Calculated properties

Task: estimate the rev-vdW-DF2 result for solid V(C9H18N)4 (C9H18N has SMILES CC(C)(C)C(=[N-])C(C)(C)C) (molecular crystal, space group Pnna, 4 formula units per primitive cell).
Answer: mean bond length ⟨d(V–N)⟩ 1.821 angstrom, shortest intermolecular H···H distance 2.07 angstrom, shortest non-bonded C...H distance between molecules 2.88 angstrom and shortest intermolecular C···C distance 3.74 angstrom